First-principles data

## the reaction O2* → 2 O* on Ru(10-15) precovered with 1.2 dmbd per nm², 1.69 nm² cell, dmbd: 2,3-dimethylbutadiene
harmonic transition-state theory on optB88-vdW//rev-vdW-DF2 results
remark: the same calculation in rev-vdW-DF2 missed its lab check on clean surfaces' barriers
log10 k_b (s⁻¹ per site, unit coverages) at 300 °C: -18.5